[r²SCAN+U] Bi3Ni2CoO8 [Pmc2_1]: formation energy = -1.2 eV/atom
[r2SCAN meta-GGA] Ni3Pt13Cu2 [P-31m]: formation energy = -0.1 eV/atom
[r2SCAN meta-GGA] Y2AgAuO4 [P-6m2]: formation energy = -2.5 eV/atom
[r²SCAN+U] Mo2O3 [Pbca]: formation energy = -1.9 eV/atom
[r2SCAN meta-GGA] Y3MgN3 [P4/mmm]: formation energy = -1.6 eV/atom
[r2SCAN meta-GGA] Al4Ge3O12 [I222]: formation energy = -2.6 eV/atom
[r2SCAN meta-GGA] BaCu10MnSb4S13 [Fmm2]: formation energy = -0.5 eV/atom
[r2SCAN meta-GGA] Ni3PbSn [Pnma]: formation energy = 0.0 eV/atom
[r2SCAN meta-GGA] Y3CuSiSe7 [P63]: formation energy = -1.5 eV/atom
[r2SCAN meta-GGA] In2Nb4N3 [P-6m2]: formation energy = -0.8 eV/atom
[r2SCAN meta-GGA] LaZr4SbN2 [Cmcm]: formation energy = -1.4 eV/atom
[r²SCAN+rVV10] SnGeSbTe [R-3m]: formation energy = 0.0 eV/atom
[r2SCAN meta-GGA] MgGaAlO4 [P4_122]: formation energy = -2.8 eV/atom
[r²SCAN+rVV10] Sr2GaS3 [C2/m]: formation energy = -1.9 eV/atom
[r2SCAN meta-GGA] ordered In0.25Al0.75P [P6_3mc]: formation energy = -0.6 eV/atom
[r²SCANh] Ag16Cd8PtGe7S32 [P1]: formation energy = -0.4 eV/atom
[r2SCAN meta-GGA] Li9Sr8MgGa8Al12Si2N31 [P1]: formation energy = -1.1 eV/atom
[r2SCAN meta-GGA] Ni3GeSi5 [Imm2]: formation energy = -0.3 eV/atom
[r²SCAN+rVV10] Cs2HgSnSe4 [P4_2/mcm]: formation energy = -0.9 eV/atom
[r²SCAN+rVV10] ordered Hg0.5Cd0.5S [I-42d]: formation energy = -0.5 eV/atom
[r²SCAN+rVV10] InRh3Te2S3 [Pca21]: formation energy = -0.5 eV/atom
[r²SCAN+rVV10] LaSb3O6(PO4)2 [R-3m]: formation energy = -2.2 eV/atom
[r2SCAN meta-GGA] BaSc8As4Se6 [P2/m]: formation energy = -1.8 eV/atom
[r2SCAN meta-GGA] Gd3MgHO5 [Cmc21]: formation energy = -3.1 eV/atom
[r2SCAN meta-GGA] cubic SrVO3 [Pm-3m]: formation energy = -3.0 eV/atom
[HSE06 hybrid DFT] Be2GeSiAs4 [Pc]: formation energy = -0.3 eV/atom
[r2SCAN meta-GGA] Ta2Re3Si [P6_3/mmc]: formation energy = -0.3 eV/atom
[r2SCAN meta-GGA] Li2RuAl [F-43m]: formation energy = -0.2 eV/atom
[r2SCAN meta-GGA] Ni2Sn5 [P-3m1]: formation energy = 0.0 eV/atom
[r2SCAN meta-GGA] W2Mo2C3 [P6_3/mmc]: formation energy = -0.1 eV/atom
[r²SCAN+U] K2MnBAsO6 [P2_1]: formation energy = -2.1 eV/atom
[r2SCAN meta-GGA] Ba2Sc8Mg7Zr16C19 [P3m1]: formation energy = -0.7 eV/atom